| Compound | Symmetry | System | Functional | Result |
|---|---|---|---|---|
| Z-phase CrTaN | P4/nmm | - | DFT-r2SCAN | ΔH_f -0.8 eV atom⁻¹ |
| Mg2ThTe4 | I422, no. 97 | - | r2SCAN+rVV10 | ΔH_f -1.0 eV atom⁻¹ |
| AlSiCN | P3m1, no. 156 | - | HSEsol | atomic volume 10 Å3/atom |
| strontium fluoroberyllate (SrBeF4) | I41/a, no. 88 | - | DFT-HSE06 | calculated minimum direct band gap 10.09 eV |
| Ta3I6Br | I4/m, no. 87 | - | r2SCAN+rVV10 | calculated density 6.97 g/cc; energy above the convex hull of competing phases 45 meV per atom; E_coh 4.09 eV atom⁻¹ |
| Heusler LiAg2Sn | - | - | DFT-r2SCAN | calculated density 7.82 g/cc; energy above the convex hull of competing phases 9 meV per atom; E_coh 2.84 eV atom⁻¹; Fermi-level density of states 0.23 per eV per atom |
| SnBrCl | Pmc21 | - | r2SCAN+rVV10 | magnetic moment 0.0 μB/atom |
| CaScRh3Si | R-3m, no. 166 | - | DFT-r2SCAN | atomic volume 16 Å3/atom |
| Ag6Cr2O9 | P-3m1, no. 164 | - | DFT-r2SCAN | ΔH_f -0.9 eV atom⁻¹ |
| mercury(II) bromide iodide (HgIBr) | Cmc21, no. 36 | - | r2SCAN+rVV10 | calculated density 6.35 g/cc; energy above the convex hull of competing phases 7 meV per atom; E_coh 1.66 eV atom⁻¹ |
| TlCuAuO4 | C2/c | - | DFT-r2SCAN | ΔH_f -0.6 eV atom⁻¹ |
| SrMoO3 | C2/m | - | r2SCAN+U | maximum local moment m_max 1.03 μ_B; spontaneous magnetization 0.00 T; energetic preference for ferromagnetism over the lowest-lying alternative ordering -104 meV per magnetic atom |
| barium zirconium borate (BaZr(BO3)2) | R-3, no. 148 | - | DFT-r2SCAN | calculated density 4.37 g/cc; energy above the convex hull of competing phases -29 meV per atom; E_coh 6.89 eV atom⁻¹ |
| KPt3B2 | P6/mmm, no. 191 | - | DFT-r2SCAN | magnetic moment 0.0 μB/atom |
| Cu2Ni3O5 | C2/m, no. 12 | - | PBE+U | calculated density 6.36 g/cc |
| Ca5Mn4O10 | C2, no. 5 | - | r2SCAN+U | atomic volume 13 Å3/atom |
| Sc2Cl3 | C2/m | no spin | HSEsol | ΔH_f -2.0 eV atom⁻¹ |
| Zr4Al3 | P6/mmm | - | DFT-r2SCAN | ΔH_f -0.5 eV atom⁻¹ |
| Ba2Sn | Fm-3m, no. 225 | - | DFT-r2SCAN | magnetic moment 0.0 μB/atom |
| BaPb2F6 | P3, no. 143 | - | PBE0 | magnetic moment 0.0 μB/atom |
| CrVO5 | P4/n, no. 85 | - | r2SCAN+U | ΔH_f -2.0 eV atom⁻¹ |
| K2Ag2SiTe4 | Ibam | - | DFT-HSE06 | calculated minimum direct band gap 1.55 eV |
| RbLuSe2 | R-3m | - | DD-r2SCANH with spin-orbit coupling | DD-r2SCANH minimum direct gap minus fundamental gap 0.87 eV |
| PbCd2O4 | Pbam, no. 55 | - | DFT-r2SCAN | ΔH_f -1.2 eV atom⁻¹ |